Calculated properties

1. Al2BNP2 (space group Cm): MS0 (remark: doubtful) electron effective mass m* 0.32 m_e
2. In3Ga2P2Bi3 (space group R3m): TASK DOS within ~0.2 eV of EF 0.095 states/eV per atom
3. SrMgSn2Se4 (space group Cmmm), +1.5% biaxial strain in the (100) plane: r2SCAN meta-GGA ΔE vs. the undeformed cell 3.538 meV atom⁻¹, avg. in-plane stress (+ = tension) 1.359 GPa
4. ordered In0.5Ga0.5BAs2 (space group P1), (001)-plane biaxial strain: +1.5%, cell clamped out of plane: r2SCAN meta-GGA computed electronic band gap 0.32 eV
5. In2ScS4 (space group Imma): r2SCAN meta-GGA E_form -1.18 eV atom⁻¹
6. Nb4V9 (space group R-3m): PET-OMat-S (machine-learned potential) second-order elastic constant C44 44.14 GPa, Poisson's ratio (Hill) 0.387, polycrystalline longitudinal elastic wave velocity vl 5.604 km s⁻¹, transverse sound velocity vt of the polycrystalline aggregate 2.402 km s⁻¹, Debye temperature ΘD from the average sound velocity 326.2 K
7. Al7N2P2As3 (space group Cm), fixed Ga7N2P2As3 cell: HSE06 hybrid DFT computed Eg^dir 1.624 eV, hole effective mass mh* harmonically averaged over directions 0.405 m_e
8. TaPb2O4 (space group I4/mmm): DFT (PBEsol) E_form -1.83 eV atom⁻¹
9. Mg4FeHf (space group F-43m): SevenNet-l3i5 (machine-learned potential) (remark: not the ground state) E_form 0.47 eV atom⁻¹
10. TaTl2SCl5 (space group I4mm): rMS-RPBEl E_form -1.05 eV atom⁻¹
11. Co4PtMn (space group Cmmm): HSE06 hybrid DFT volume 13.1 Å3/atom
12. C18H10Te4 (space group P-1), at 4.5 GPa: rVV10 computed electronic band gap 0.00 eV